compound, case, theory, remark, formation energy of the initial state from the neutral dangling bond and gas-phase NH3 [eV]
Si dangling bond back-bonded to two Si and one O near the SiO2/Si(001) interface, "1.2 Å into the Si from interface 1, total charge 0, reaction: Si• + NH3 → Si-NH2 + H", HISS, "one path at one site in one model; the released atom ends up bonded, not free; an end point may not be fully relaxed; not checked against measurements", 0.07